DFT results

Calculations on an In atom (with a share of the trapped electrons; neighbours O at 2.13, 2.19, 2.21 and 2.24 Å; nearest metal In at 2.87 Å; 4.19 Å from the defect) at interstitial H (charge -1; as a hydroxyl; nearest metals In at 2.5 Å, In at 2.5 Å, Zn at 2.5 Å, In at 2.8 Å and In at 3.0 Å) in amorphous indium gallium zinc oxide with an atomic ratio of In:Ga:Zn = 4:1:1 with DFT (r2SCAN) (remark: a learned potential made the glass; metals trap two of the electrons, and in HSE06 such forms are almost never as stable as charge +1; includes a lasting rearrangement of the glass) yield a change in s-orbital occupation in the atomic sphere relative to the same atom in the defect-free structure of 0.09.